DFT results

r²SCAN run on BaMgMnS3 (space group Cmcm) finished: E_form = -1.72 eV/atom
r²SCAN run on Ru3Nb3Ta2 (space group R3m) finished: E_form = -0.33 eV/atom
r²SCAN run on Ru2CaBaSi2 (space group P4mm) finished: E_form = -0.65 eV/atom
r²SCAN run on InIr2Ca8 (space group C2) finished: E_form = -0.31 eV/atom
r2SCAN+rVV10 run on IrCa2Sr3 (space group C2/c) finished: E_form = -0.08 eV/atom
r²SCAN run on Ir3Zn (space group I4/mmm) finished: E_form = -0.08 eV/atom
r²SCAN run on Sn2Ti5N3 (space group R-3m) finished: E_form = -1.30 eV/atom
r2SCAN+rVV10 run on C10H10Br2Cl4N2O2U (space group C2/m) finished: E_form = -0.56 eV/atom
r²SCAN run on NaEuPS4 (space group P21/m) finished: E_form = -1.26 eV/atom
r2SCAN+rVV10 run on Cs2NaZrBr6 (space group Fm-3m) finished: E_form = -1.84 eV/atom
r²SCAN run on AuTi2Zr (space group P4_2/mmc) finished: E_form = -0.33 eV/atom
r²SCAN run on SrGe3S4 (space group Pm) finished: E_form = -0.77 eV/atom
r²SCAN run on Mo6VTa5 (space group Immm) finished: E_form = -0.17 eV/atom
r²SCAN run on Hf2RuPdSb2 (space group I-42d) finished: E_form = -0.82 eV/atom
r²SCAN run on Pt8Y2B (space group Amm2) finished: E_form = -0.86 eV/atom
r²SCAN run on Ti8NbMo2 (space group C2/m) finished: E_form = 0.00 eV/atom
r²SCAN run on Pd12NbTi3 (space group P4/mmm) finished: E_form = -0.56 eV/atom
r²SCAN run on BiPt10Y (space group Pmmm) finished: E_form = -0.37 eV/atom
r²SCAN run on IrRaF6 (space group R-3m) finished: E_form = -2.70 eV/atom
r²SCAN run on lanthanum oxysulfate (space group I-42m) finished: E_form = -2.88 eV/atom
r²SCAN run on In4ZnBa2Ge3 (space group P-4m2) finished: E_form = -0.39 eV/atom
r²SCAN run on NpCs2B2O7 (space group C2/c) finished: E_form = -2.71 eV/atom
r2SCAN+rVV10 run on Ba2ZnPuS5 (space group Cmc21) finished: E_form = -1.94 eV/atom
r²SCAN run on Sc2Cu3RbS5 (space group Cmcm) finished: E_form = -1.37 eV/atom